First-principles data

Crystal & Symmetry & System & Functional & Remark & Formation energy [eV/atom] & measured \\
\hline
FeB-type titanium monosilicide & - & - & PBEsol & doubtful: it includes the strain energy of another functional's geometry & -0.85 & formation enthalpy = -39.2 kcal/mol (298 K) \\
cubic Zr$_3$TaC$_4$ & Pm$\bar{3}$m & - & PBE & - & -0.87 & - \\
monoclinic In$_2$Hf$_2$O$_7$ & C2/m & - & SevenNet-0 (machine-learned potential) & - & -2.57 & - \\
ZnGeSb2 & P-4m2 & sheet, 1 layer & PET-OMAD-S (machine-learned potential) & doubtful: it includes the strain energy of another functional's geometry & 0.27 & - \\
Mg6SbP2As & C2/m & - & PET-OMat-S (machine-learned potential) & - & -0.42 & - \\
orthorhombic ordered Zr$_{0.5}$Ti$_{0.5}$Si & Pmn2$_1$ & - & optB88-vdW & doubtful: it includes the strain energy of another functional's geometry & -0.77 & - \\
rhombohedral PtTe & R$\bar{3}$m & - & r2SCAN+D3(BJ) & - & -0.38 & - \\
monoclinic Zr$_2$NiZnAl$_2$ & C2/m & - & PET-OMat-S (machine-learned potential) & - & -0.44 & - \\
gamma-P3N5 & Imm2 & - & PBEsol & doubtful: it includes the strain energy of another functional's geometry & -0.42 & P3N5 (phase not stated): formation enthalpy = -71.4 kcal/mol, or -0.387 eV/atom (relative to white phosphorus) \\
Mo$_{2}$NbReS$_{8}$ & Pm & - & PET-MAD-S 1.6+D3(BJ) (machine-learned potential) & - & -1.03 & - \\
tetragonal AlIn$_2$GaAs$_4$ & P$\bar{4}$2m & - & LDA & - & -0.29 & - \\
monoclinic Hf$_3$S$_2$Se$_2$Te$_2$ & C2/m & 2D slab, thickness 1 layer & PET-OMAD-S (machine-learned potential) & doubtful: it includes the strain energy of another functional's geometry & -1.23 & - \\
orthorhombic NaLiO$_8$Cl$_2$ & Amm2 & - & SCAN & doubtful: the cell isn't fully relaxed & -0.69 & - \\
YScO3 & R3c & - & MACE-MPA-0 (machine-learned potential) & - & -3.67 & - \\
LaBi3Al4O12 & Im-3m & - & MACE-MPA-0 (machine-learned potential) & - & -2.48 & - \\
rhombohedral La$_3$Pt$_2$ & R$\bar{3}$ & - & rSCAN & doubtful: it includes the strain energy of another functional's geometry & -1.06 & - \\
MgCdSTe & R3m & - & SevenNet-0 (machine-learned potential) & - & -0.80 & - \\
L12 PtNi$_3$ & - & - & PBEsol & doubtful: it includes the strain energy of another functional's geometry & -0.05 & - \\
monoclinic Sc$_2$GeSiO$_7$ & Cm & - & r2SCAN & doubtful: it includes the strain energy of another functional's geometry & -3.12 & - \\
rock-salt LaAs & Fm-3m & - & r2SCAN & - & -1.85 & formation enthalpy = -73 kcal/mol (NaCl structure) \\
monoclinic Fe$_2$CoNi & Cm & - & SevenNet-0 (machine-learned potential) & - & -0.06 & - \\
Ti2GeO6 & C2 & - & PBE & - & -2.53 & - \\
monoclinic YScN$_2$ & C2/m & - & PW91 & doubtful: it includes the strain energy of another functional's geometry & -1.83 & - \\
orthorhombic PdPtSi$_2$ & Pmc2$_1$ & - & LDA & - & -0.68 & - \\
monoclinic TiGeSi & P2$_1$/c & - & PET-MAD-S 1.6 (machine-learned potential) & - & -0.45 & - \\
TiO2 & P6222 & - & PBEsol & - & -2.98 & TiO2 (phase not stated): formation enthalpy = -944.7 kJ/mol, or -3.264 eV/atom (298 K) \\
TiWSn4 & Fdd2 & - & revTPSS & doubtful: it includes the strain energy of another functional's geometry & -0.17 & - \\
monoclinic Cs$_2$LiGaH$_4$F$_2$ & C2/m & - & LDA & - & -1.24 & - \\
rhombohedral Hf$_2$CN & R$\bar{3}$m & - & PBE & doubtful: it includes the strain energy of another functional's geometry & -1.52 & - \\
orthorhombic Ru$_2$PtNi & Pmmm & - & r2SCAN & - & 0.12 & - \\
WMoO6 & Pm & - & r2SCAN & doubtful: it includes the strain energy of another functional's geometry & -2.14 & - \\
orthorhombic ordered Sn$_{0.5}$Ge$_{0.5}$O$_2$ & Pmmm & - & LDA & doubtful: it includes the strain energy of another functional's geometry & -1.94 & - \\